compound  symmetry  case  method  remark  isotropic hyperfine constant a(²⁹Si) [MHz]  anisotropic ²⁹Si hyperfine constant b (A∥ = a + 2b) [MHz]
4H-SiC  #186  Si antisite on the C site paired with F substituting for C, 4H polytype, charge 0, spin 1/2, on the quasi-cubic site of C and the quasi-cubic site of C, about C1 symmetry, nucleus: Si with 3 C at 1.86 to 1.88 Å, with the most spin  HSE06  the isotropic part lacks core polarization  -419  -55.8